First-principles data

transition-state theory on r2SCAN+rVV10 predicts that the reaction Ru(PhEt)(Et-chd) → Ru(PhEt)* + Et-chd (Ru(PhEt)(Et-chd) = (1-ethyl-1,4-cyclohexadiene)(ethylbenzene)ruthenium) at a full inhibitor layer of (dimethylamino)trimethylsilane (bound by SiMe3(NMe2) + H* → SiC3H9* + C2H7N; 2.8 per nm²), less one molecule per cell, on amorphous SiO2 with 4.1 OH per 100 Å² of surface (1.45 nm² cell, gas at 10 Pa) (remark: not checked against measurements; from a constrained structure, not a true saddle; one patch of a glass that a learned potential made; the constraint may raise the top; the slab has a lower form; the true top may be higher; with estimated vibrations) has a log10 of the rate constant of the reaction from the adsorbed state in s⁻¹ (250 °C) of -13.7. r2SCAN+rVV10 predicts that the reaction O-[C6H11]* + Ru(EtCp)2 → O-Ru(EtCp)* + [C6H11]EtCp* (Ru(EtCp)2 = bis(ethylcyclopentadienyl)ruthenium) at a full inhibitor layer of 3-hexyne (bound by hexyne + H* → C6H11*; 2.8 per nm²), less one molecule per cell, on OH-covered wurtzite CoO(0001) (5.7 bridging OH/nm²) as a model for the native oxide on Co (1.40 nm² cell) (remark: not checked against measurements; a higher saddle may lie on the way; an unconfirmed saddle) has a transition-state energy (relative to the separated reactants) of 2.42 eV and an activation barrier (from the adsorbed state) of 3.35 eV. transition-state theory on r2SCAN+rVV10 predicts that the reaction C4H9S* + H2O → BuSH + OH* at a full inhibitor layer of butanethiol (bound by BuSH → C4H9S* + ½ H2; 6.1 per nm²) on clean W(110) (1.48 nm² cell, gas at 10 Pa) (remark: this method missed its lab check on layers' densities and losses) has a log10 of the reverse rate constant in s⁻¹ (250 °C) of 11.6, a Arrhenius activation energy of desorption of the gaseous product (250 °C) of 1.08 eV, a log10 of the prefactor of desorption of the gaseous product in s⁻¹ (250 °C) of 18.7, a log10 of the rate constant of desorption of the gaseous product in s⁻¹ (250 °C) of 8.3 and a log10 of the reaction probability per collision (250 °C) of -11.4. r2SCAN+rVV10 predicts that the reaction MoF6 → MoF5* + F* on clean Ir(111) (1.02 nm² cell) (remark: the saddle may be that of another motion) has a Mo-F distance at the transition state (a bond that the reaction breaks) of 3.24 Å, a lower bound on the transition state's imaginary frequency of 46 cm-1 and a zero-point correction to the transition-state energy (relative to the separated reactants) of -0.01 eV. transition-state theory on optB88-vdW//r2SCAN+rVV10 predicts that the reaction SiH3Cl → SiH3* + Cl* on amorphous HfO2 with 6.7 OH per 100 Å² of surface (1.19 nm² cell, gas at 10 Pa) (remark: r2SCAN+rVV10 missed its lab check on sticking probabilities; a lower path may exist; an adduct forms first, over the path's highest saddle; one patch of a glass that a learned potential made; other bonds change too) has a log10 of the reverse rate constant in s⁻¹ (250 °C) of 4.8. transition-state theory on r2SCAN+rVV10 gives the reaction Si-H* + MoO2Cl2 → Si-Cl* + MoHO2Cl on Si(100)-(2×1) with H-Si-Si-H surface dimers (one H per dimer atom) (1.18 nm² cell, gas at 10 Pa) (remark: this method missed its lab check on sticking probabilities; a lower, reacted state exists) a log10 of the net rate per site in s⁻¹, ignoring competing reactions (150 °C) of -8.0, a log10 of the net rate per site in s⁻¹, ignoring competing reactions (250 °C) of -6.5, a log10 of the net rate per site in s⁻¹, ignoring competing reactions (350 °C) of -5.6 and a log10 of the net rate per site in s⁻¹, ignoring competing reactions (450 °C) of -4.8. transition-state theory on rev-vdW-DF2//r2SCAN+rVV10 predicts that tricarbonyl(trimethylenemethane)ruthenium adsorbed on a full inhibitor layer of benzoic acid (bound by PhCOOH → C7H5O2* + ½ H2; 1.9 per nm²), less one molecule per cell, on clean Ru(0001) (1.57 nm² cell, gas at 10 Pa) (remark: not checked against measurements; with estimated vibrations) has a log10 of the equilibrium fractional coverage by the intact molecule, ignoring reactions (250 °C) of 0.0. optB88-vdW//r2SCAN+rVV10 predicts that tricarbonyl(trimethylenemethane)ruthenium adsorbed on a full inhibitor layer of diethyl sulfide (bound by Et2S → C2H5S* + C2H5*; 2.2 per nm²) on bare TiN(100) slab (1.78 nm² cell) (remark: not checked against measurements) has a molecular adsorption energy (negative if bound) of -1.04 eV.